Computed values

Task: estimate the r2SCAN+rVV10 result for Ba<sub>2</sub>MgZnBi<sub>4</sub> (I-4m2, #119).
Answer: average volume of barium atoms by Bader partitioning 29.3 Å³, average volume of magnesium atoms by Bader partitioning 7.5 Å³, average volume of zinc atoms by Bader partitioning 20.7 Å³ and average volume of bismuth atoms by Bader partitioning 43.8 Å³

Task: estimate the r²SCAN result for Zr<sub>2</sub>MnFe<sub>3</sub> (P6<sub>3</sub>/mmc, #194).
Answer: volume 15.3 Å³/atom

Task: estimate the HSE result for Pb3Y2Sn3S12 (Pmc21).
Answer: computed E<sub>g</sub> 1.39 eV

Q: What does r2SCAN+U give for Fe2PaF11 (Ibam)?
A: The Fe–F nearest-neighbor distance is 1.93 Å and the Pa–F nearest-neighbor distance is 2.19 Å.